{"compound": "Ba2Ag2NiO2Se2", "space_group": "I4/mmm", "method": "r²SCAN", "electron effective mass in the ab plane [m0]": 1.9, "me* along c [m0]": 0.49}
{"compound": "Pt8Ga2As", "space_group": "P4/mmm", "method": "r²SCAN", "shortest Pt–As bond length [Å]": 2.54, "shortest Pt–Ga bond length [Å]": 2.76, "nearest-neighbour Pt–Pt distance [Å]": 2.76}